DFT results

Formula; Case; Functional; Remark; Result
Fe adatom on free-standing 1L 1H-MoS2 with one V_Mo point defect; adsorption minimum, periodically repeated 80-atom sheet; r2SCAN+rVV10; -; "E_HOMO − E_vac (atom side) -5.58 eV; lowest unoccupied molecular orbital (LUMO) energy with respect to the vacuum on the atom's side of the sheet -5.17 eV"
solid Mo4F20; molecular crystal, space group C2/m, 1 formula unit per primitive cell; r2SCAN+rVV10//rev-vdW-DF2; "the same calculation in rev-vdW-DF2 missed its lab check on differences between like compounds; melting and decomposition are ignored; the crystal's vibrations may need more k-points; a very soft mode may overstate the entropy and pressure"; "log10 vapour pressure (Pa) at -75 °C -16.5; log10 vapour pressure (Pa) at -25 °C -9.2; log10 vapour pressure (Pa) at 25 °C -4.4; sublimation temperature T_sub at a vapour pressure of 1 mmHg 413 K"